| Crystal | Symmetry | Theory | Remark | Energy of mixing ΔE_mix (reference states: LaZn₄ and LaAg₄, both in space group Cmcm) [meV/atom] |
|---|---|---|---|---|
| La2Zn7Ag | Amm2 | DFT-PBEsol | doubtful: the cell and its end members may not have kept one structure | 8.772 |
| Ag₇La₂Zn | Amm2, no. 38 | DFT-PBEsol | doubtful: the cell and its end members may not have kept one structure | -4.184 |